Simulation summary

orthorhombic NiSi in Pnma, silicon-site boron by DFT (PBEsol) (remark: not checked against measurements) => formation energy relative to that of B's most stable site (extreme Ni-rich limit, where a native defect costs no energy) 0.00 eV, formation energy relative to that of B's most stable site (extreme Si-rich limit, where a native defect costs no energy) 1.13 eV, formation energy relative to that of B's most stable site (chemical potentials midway between their two extremes) 0.00 eV